Computed values

PdAg (No. 141) by WC (remark: doubtful) -> Fermi velocity averaged over the Fermi surface 5.014 10⁵ m/s